Calculated properties

PBEsol+DMFT gives ZnTiIrGa (F-43m) (on the lattice of MgTiIrGa) a largest long-lived d-shell local moment in the paramagnetic state of 0.000 μB and a max. d-shell μ_inst of 1.607 μB.

optB88-vdW predicts that LuRh₂PtB (P4/mmm) has an electronic density of states near the Fermi level (within about 0.2 eV) of 0.056 states/eV per atom.

DFT (PBEsol) predicts that Au₂ZnGeTe₄ (I-4) (remark: doubtful) has a lattice thermal conductivity κL along c at 300 K of 0.735 W m-1 K-1.

OFR2 gives HfTaNbCu (F-43m) an atomic volume of 16.9 Å³/atom.